First-principles data

Q: What does r²SCAN+rVV10 with HSE06 band edges give for F$\bar{4}$3m ZnSe(110)/F$\bar{4}$3m BP(110)?
A: The valence-band edge of ZnSe above that of BP is -0.996 eV and the conduction-band edge of ZnSe above that of BP is -0.605 eV.

Q: What does r²SCAN+rVV10 with HSE06 band edges give for P6$_{3}$mc CdSe(0001)A/P6$_{3}$/mmc MoS$_{2}$(0001), fit 2?
A: The valence-band edge of CdSe above that of MoS$_{2}$ is -0.621 eV and the conduction-band edge of CdSe above that of MoS$_{2}$ is -0.610 eV.

Q: What does r²SCAN+rVV10 with HSE06 band edges give for Fd$\bar{3}$m MgAl$_{2}$O$_{4}$(100)/Fd$\bar{3}$m ZnCr$_{2}$O$_{4}$(100)?
A: The valence-band edge of MgAl$_{2}$O$_{4}$ above that of ZnCr$_{2}$O$_{4}$ is -1.68 eV and the conduction-band edge of MgAl$_{2}$O$_{4}$ above that of ZnCr$_{2}$O$_{4}$ is 1.33 eV.

Task: estimate the r²SCAN+rVV10 with HSE06 band edges result for R$\bar{3}$m B$_{6}$As(10$\bar{1}$1)/F$\bar{4}$3m CdS(110).
Answer: valence-band edge of B$_{6}$As above that of CdS 0.854 eV and conduction-band edge of B$_{6}$As above that of CdS 2.14 eV

Task: estimate the r²SCAN+rVV10 with HSE06 band edges result for R3c BiAlO$_{3}$(11$\bar{2}$0)/I$\bar{4}$2d CuGaSe$_{2}$(110).
Answer: valence-band edge of BiAlO$_{3}$ above that of CuGaSe$_{2}$ -2.70 eV and conduction-band edge of BiAlO$_{3}$ above that of CuGaSe$_{2}$ -0.389 eV

Task: estimate the r²SCAN+rVV10 with HSE06 band edges result for P63/mmc BaAgSb(10-10) on Fm-3m CaO(100).
Answer: valence-band edge of BaAgSb above that of CaO 2.52 eV and conduction-band edge of BaAgSb above that of CaO -2.43 eV

Q: What does r²SCAN+rVV10 with HSE06 band edges give for Pna2$_{1}$ BiInO$_{3}$(110)/P4/nmm CaHBr(001)?
A: The valence-band edge of BiInO$_{3}$ above that of CaHBr is 1.34 eV and the conduction-band edge of BiInO$_{3}$ above that of CaHBr is 0.0201 eV.

Q: What does r²SCAN+rVV10 with HSE06 band edges give for I4$_{1}$/a SrMoO$_{4}$(001)/Pnma La$_{2}$TiO$_{5}$(001), fit 2?
A: The valence-band edge of SrMoO$_{4}$ above that of La$_{2}$TiO$_{5}$ is -0.924 eV and the conduction-band edge of SrMoO$_{4}$ above that of La$_{2}$TiO$_{5}$ is -0.836 eV.

Q: What does r²SCAN+rVV10 with HSE06 band edges give for R$\bar{3}$m B$_{6}$As(10$\bar{1}$1)/Imma Zn$_{2}$SnO$_{4}$(100) [spinel (110)]?
A: The valence-band edge of B$_{6}$As above that of Zn$_{2}$SnO$_{4}$ is 1.17 eV and the conduction-band edge of B$_{6}$As above that of Zn$_{2}$SnO$_{4}$ is 1.75 eV.

Q: What does r²SCAN+rVV10 with HSE06 band edges give for R$\bar{3}$ MgTiO$_{3}$(10$\bar{1}$4)/Fm$\bar{3}$m GeTe(110)?
A: The valence-band edge of MgTiO$_{3}$ above that of GeTe is -4.08 eV and the conduction-band edge of MgTiO$_{3}$ above that of GeTe is 0.902 eV.

Task: estimate the r²SCAN+rVV10 with HSE06 band edges result for P$\bar{3}$m1 MgBe$_{2}$N$_{2}$(10$\bar{1}$1)/C2/m Ga$_{2}$O$_{3}$(100).
Answer: valence-band edge of MgBe$_{2}$N$_{2}$ above that of Ga$_{2}$O$_{3}$ 2.43 eV and conduction-band edge of MgBe$_{2}$N$_{2}$ above that of Ga$_{2}$O$_{3}$ 3.69 eV

Task: estimate the r²SCAN+rVV10 with HSE06 band edges result for rhombohedral BaTiF6 (11-20) on rhombohedral BaSnF6 (11-20).
Answer: valence-band edge of BaTiF$_{6}$ above that of BaSnF$_{6}$ 0.587 eV and conduction-band edge of BaTiF$_{6}$ above that of BaSnF$_{6}$ -0.526 eV

Q: What does r²SCAN+rVV10 with HSE06 band edges give for P6$_{3}$/mmc LiO(0001)/I$\bar{4}$2d CuInS$_{2}$(101)?
A: The valence-band edge of LiO above that of CuInS$_{2}$ is -0.340 eV and the conduction-band edge of LiO above that of CuInS$_{2}$ is 2.83 eV.

Task: estimate the r²SCAN+rVV10 with HSE06 band edges result for Pbam PbZrO$_{3}$(100)/F$\bar{4}$3m CdS(110), fit 2.
Answer: valence-band edge of PbZrO$_{3}$ above that of CdS 0.896 eV and conduction-band edge of PbZrO$_{3}$ above that of CdS 2.32 eV

Task: estimate the r²SCAN+rVV10 with HSE06 band edges result for Pnnm Bi$_{2}$O$_{2}$S(110)/Pbca ZnSb(001).
Answer: valence-band edge of Bi$_{2}$O$_{2}$S above that of ZnSb -1.89 eV and conduction-band edge of Bi$_{2}$O$_{2}$S above that of ZnSb -1.21 eV

Task: estimate the r²SCAN+rVV10 with HSE06 band edges result for P2$_{1}$/c Bi$_{2}$O$_{3}$(11$\bar{1}$)/C2/m Lu$_{2}$Si$_{2}$O$_{7}$(110).
Answer: valence-band edge of Bi$_{2}$O$_{3}$ above that of Lu$_{2}$Si$_{2}$O$_{7}$ 1.24 eV and conduction-band edge of Bi$_{2}$O$_{3}$ above that of Lu$_{2}$Si$_{2}$O$_{7}$ -2.42 eV